Simulation summary

Compound & System & Method & Remark & Base-10 logarithm of the equilibrium fractional coverage of the intact adsorbate at 250 °C, without reactions \\
\hline
amorphous SiO2 with 4.1 OH/nm² & tris(dimethylamino)silane adsorbed, 1.45 nm² cell, gas at 10 Pa & transition-state theory on r2SCAN+rVV10 & not checked against measurements; one patch of a glass that a learned potential made; the slab has a lower form & -4.4 \\
a-Si3N4 slab terminated by NH2 (4.3 nm⁻²) and NH (4.3 nm⁻²) & tetrakis(dimethylamido)hafnium adsorbed on a full inhibitor layer of butylamine (bound by BuNH2 → C4H11N*; 1.7 per nm²), 1.16 nm² cell, gas at 10 Pa & transition-state theory on r2SCAN+rVV10 & not checked against measurements; one patch of a glass that a learned potential made; the reference layer relaxed to a lower form; the slab has a lower form; with estimated vibrations & -8.8 \\